{"formula": "FePdNi", "sg": "I4mm, no. 107", "xc": "r2SCAN", "energy relative to the C2/m structure [meV/atom]": 13.57, "Poisson's ratio (Hill average)": 0.344, "longitudinal speed of sound in a polycrystal [km/s]": 5.331, "transverse speed of sound in a polycrystal [km/s]": 2.603, "elastic Debye temperature [K]": 374.0}
{"formula": "SiO2", "sg": "I41/amd, no. 141", "xc": "PBE0", "remark": "doubtful: it includes the strain energy of another functional's geometry", "energy relative to the C2/m structure [meV/atom]": 11.14}
{"formula": "lonsdaleite (C)", "sg": "P63/mmc", "xc": "LDA", "remark": "doubtful: it includes the strain energy of another functional's geometry", "energy relative to the C2/m structure [meV/atom]": -203.9}
{"formula": "TiS2", "sg": "Pa-3, no. 205", "xc": "LDA", "remark": "doubtful: it includes the strain energy of another functional's geometry", "energy relative to the C2/m structure [meV/atom]": 99.25}